Calculated properties

amorphous Ta2O5 with 4.7 OH groups per square nanometer, reaction O-Zr(NEtMe)3* + H2O → O-Zr(NEtMe)2(OH)* + HNEtMe (co-reactant's ligand exchange; following O-H* + Zr(NEtMe)4 → O-Zr(NEtMe)3* + HNEtMe; the grafted Zr is bonded to one O and one OH of the surface), 1.27 nm² supercell; r²SCAN+rVV10 (remark: one patch of a glass that a learned potential made; other bonds change too; the saddle covers only a later part of the step); Bader charge of the reacting Zr atom at the transition state 2.49 e; Bader charge of the reacting N atom at the transition state -1.14 e